Simulation summary

## N3 Sc1 Y2 (P-3m1)
GGA-PBEsol results
polycrystalline shear modulus in the Voigt-Reuss-Hill approximation: 133.5 GPa
E_VRH: 321.6 GPa
elastic stiffness c11: 354.6 GPa
elastic stiffness c12: 95.40 GPa
elastic stiffness c13: 92.05 GPa
elastic stiffness c33: 366.1 GPa

## B-V2O5 (C2/c), Re substituting for V, 1 in 8
GGA-PBEsol results
remark: doubtful: the moment doesn't fit the electron count, so bands are partly filled on this k-mesh
net magnetic moment of the simulation cell (spin only): 0.935 μB
max. atomic spin moment m_s: 0.130 μB

## P2 Pd1 W1 (P6_3/mmc), As-on-P substitution, 1 out of 16
HSE results
near-Fermi-level density of states (DOS, window half-width ≈ 0.4 eV): 0.184 states/eV per atom

## B1 F5 Zn1 (C2/c), Bi-on-Zn substitution, 1 out of 4
DFT-LDA results
net magnetic moment of the simulation cell (spin only): 1 μB
max. atomic spin moment m_s: 0.353 μB

## Al1 Ca1 Zn1(100) (Imm2), 6.8 Å thick film
r²SCAN results
work function: 3.57 eV

## LaScNiS3 (P21/m), (010) surface, 5.6 Å film
HLE16 results
remark: doubtful: the gap is so narrow that the bands may be crossed or inverted
calculated direct band gap: 0.041 eV

## Ba3 Ca2 Sr5 Zn2 (Imm2)
r²SCAN results
B_0: 14 GPa

## beta-PtO2(100) (Pnnm), 6.7 Å thick film
HSE results
remark: doubtful: it includes the strain energy of another functional's geometry
surface energy σ: 2.16 J/m2

## Ag3 Au1 Ca2 Ge2 S4 Se4 (P2)
PBEsol0 results
calculated band gap: 2.17 eV

## B1 PuS, Se-on-S substitution, 1 out of 16
GGA-PBEsol results
near-Fermi-level density of states (DOS, window half-width ≈ 0.4 eV): 2.785 states/eV per atom
near-E_F spin polarization: 88.19 %
net magnetic moment of the simulation cell (spin only): 88.7 μB
max. atomic spin moment m_s: 4.840 μB

## ω-WB2, Ir-on-W substitution, 1 out of 16
r²SCAN results
unit-cell edge length a: 3.005 Å
c-axis length: 14.03 Å
mean dopant-site bond length (CN = 10): 2.409 Å
ΔV_atom/V_atom: 0.122 %

## Fe2 N1 Ni1 Zn1 (P4/mmm), neutral Ni-on-Zn antisite defect, simulation box of 30 atoms
PBEsol+DMFT results
maximum long-time d-shell magnetic moment in the paramagnetic phase: 1.814 μB
largest instantaneous d-shell magnetic moment: 2.329 μB

## Pt3 S4 Se1 Te1 (R3), two-dimensional (2D) nanosheet, 1-layer
r2SCAN+rVV10 results
remark: doubtful
IP: 5.72 eV

## Au1 Sb1 Sr2 (Fm-3m), neutral Au-site vacancy, simulation box of 32 atoms
TASK results
remark: doubtful
calculated max. energy gap near E_F: 0.960 eV

## GeTe2 (P41212)
DFT-LDA results
calculated band gap: 0.39 eV
measured: GeTe2 (phase not stated): optical gap 0.7 eV (film, crystallised by annealing at 200 C, 100 nm thick, Tauc plot)

## Co1 Pt2 Rh1(10-10) (R-3m), 7.8 Å thick film
GGA-PBEsol results
work function: 5.25 eV

## L12 Pd3Sn (Pm-3m), Au substituting for Sn, 25% Au
r²SCAN results
unit-cell edge length a: 3.992 Å
mean dopant-site bond length (CN = 12): 2.836 Å
ΔV_atom/V_atom: -0.698 %

## Cd5 O1 S4 (I-4m2)
HSE results
calculated direct band gap: 1.709 eV

## Y2LuScO6 (P21/c), (010) surface, 5.5 Å film
r²SCAN results
conduction band minimum below the vacuum level: 2.23 eV

## Fe1 Ga1 Ir2 Pd1 Ti2 Zn1 (I2_12_12_1)
vdW-DF-cx results
remark: doubtful: it includes the strain energy of another functional's geometry
Ti2FeIr2PdZn2–Ti2FeIr2PdGa2 mixing energy (P-4m2 endmembers as reference): -3.707 meV atom⁻¹

## Ag1 Bi1 Zn1 (C2/m)
HSE results
near-Fermi-level density of states (DOS, window half-width ≈ 0.4 eV): 0.209 states/eV per atom

## wurtzite-derived Mg2SbN3(100), 15.4 Å thick film
r²SCAN results
IP: 5.06 eV

## Ge7 Ta10(10-10) (P-31m), 13.4 Å thick film
r2SCAN-L results
remark: doubtful: it includes the strain energy of another functional's geometry
surface energy σ: 1.73 J/m2

## Al2 Pd1 Sc4 Zn1 (R-3m), neutral Zn-on-Sc antisite defect (next to 4 Al, 1 Pd and 3 Zn), relative to the pure elements, supercell of 32 atoms
GGA-PBEsol results
formation enthalpy: 0.82 eV

## Nb3 Te2 (I4/mmm), neutral Nb-on-Te antisite defect, 25-atom cell, Te-rich growth conditions
rev-vdW-DF2 results
formation enthalpy: 3.11 eV

## Ag1 Cl6 Fr1 K1 Sc1 (F-43m)
r²SCAN results
remark: doubtful: the cell and its end members may not have kept one structure
Fr2ScAgCl6–K2ScAgCl6 mixing energy (Fm-3m endmembers as reference): 2.970 meV atom⁻¹

## F2 O1 Pb2(100) (P4_2/nmc), 12.3 Å thick film
r2SCAN+rVV10 results
conduction band minimum below the vacuum level: 2.96 eV

## Al1 As6 Ga2 In3 (P2), Pb-on-In substitution (site 2 of 2), 1 out of 6
r2SCAN+rVV10+SOC results
remark: doubtful: it includes the strain energy of another functional's geometry
substitution energy: 1.55 eV

## Cu6 Nb1 Te8 W1 (P-4m2), neutral Nb-on-Te antisite defect (next to 3 Cu and 1 Nb), simulation box of 32 atoms
HSE12s results
near-Fermi-level density of states (DOS, window half-width ≈ 0.4 eV): 0.379 states/eV per atom

## Fe1 Ni2 Rh1 (I4/mmm)
HSE results
calculated band gap: 0.00 eV

## Ni3 W1(10-10) (P6_3/mmc), 8.7 Å thick film
EAM (force field) results
surface energy σ: 1.66 J/m2

## Al1 Ga2 In3 P6 (Pm), neutral Ga-site vacancy (site 2 of 2), simulation box of 24 atoms
GGA-PBEsol results
mean outward displacement of first-shell atoms from the defect site: -0.198 Å
maximum atomic displacement in the host lattice: 0.421 Å